Computed values

With LAK on r2SCAN geometries, we obtain for an O atom (bonded to 3 In and 1 Zn at 2.05 to 2.61 Å) in amorphous InGaZnO4 of low density (4.75 g/cm³) (defect-free, quenched sample 8) (remark: such values missed their lab check; a learned potential made the glass) a ¹⁷O NMR quadrupolar coupling parameter C_Q of -2.51 MHz.
Calculations on an O atom (bonded to 3 In at 2.07 to 2.17 Å) in amorphous oxide with a metal composition of In:Ga:Zn = 2:1:1 (quenched structure 2, no defects) with r2SCAN with semicore states (remark: such values missed their lab check; a learned potential made the glass) yield a ¹⁷O NMR quadrupolar coupling parameter C_Q of 4.04 MHz.
With r²SCAN, we obtain for an O atom (bonded to 2 In and 2 Zn; to 2 In and 1 Zn without the defect; 3.77 Å from the defect) at interstitial H (charge +1; as a hydroxyl; nearest metals Zn at 2.7 Å, In at 2.7 Å, In at 2.9 Å, Zn at 3.0 Å and In at 3.2 Å) in amorphous In-Zn oxide (In:Zn = 2:1) (remark: such values missed their lab check; a learned potential made the glass) a ¹⁷O NMR quadrupolar coupling parameter C_Q of -1.87 MHz and an EFG tensor asymmetry of 0.21.
Calculations on an O atom (bonded to 1 Ga and 2 Zn at 1.79 to 1.97 Å) (the lower in coupling of 2 such) in amorphous oxide with a metal composition of In:Ga:Zn = 1:3:6 (quenched structure 2, no defects) with HSE06 on r2SCAN geometries (remark: such values missed their lab check; a learned potential made the glass) yield a ¹⁷O NMR quadrupolar coupling parameter C_Q of -5.26 MHz.